DFT results

Within PBEsol, HfNb₂Mn₃ (P4/mmm) is found to have a shear sound speed (polycrystalline) of 2.886 km/s and an elastic-constant Debye temperature T_D of 396.9 K.
Within r²SCAN, Pt₂CuAl (Pmmm) is found to have an a of 2.842 Å, a unit-cell parameter b of 3.423 Å, a lattice constant c of 5.654 Å, a crystal density of 14.51 g/cc and a nearest-neighbor distance averaged over all atoms of 2.633 Å.
Within PBEsol, Fr₂Ga₂P₂O (C2/m) (on the lattice of Fr2Ga2As2O) (remark: without LO-TO splitting) is found to have a highest-frequency Γ mode without LO–TO splitting of 573 1/cm.
Ag₅Al (P4/mmm) (at 1.5 GPa) was studied in WC, where its V/N equals 16.2 A^3/atom.
WFe4 (Fmmm) was studied in PBEsol (remark: doubtful: it relaxed to a cell whose proportions differ from the given one's by over 8%), where its V/N equals 11.9 A^3/atom.
Within r²SCAN, AuMgCu₂ (P4/mmm) (on the lattice of AuAgCu2) is found to have a nearest-neighbor distance averaged over all atoms of 2.692 Å and a mean distance d_avg of the 12 nearest atoms from the Mg site of 2.740 Å.
Ga₄PAs₂Sb (I4̄) was studied in PET-OMAD-S (machine-learned potential), where its V/N equals 23.3 A^3/atom.
Ru₃Zn (P4/mmm) was studied in HSE06 (remark: without LO-TO splitting), where its highest-frequency Γ mode without LO–TO splitting equals 230 1/cm.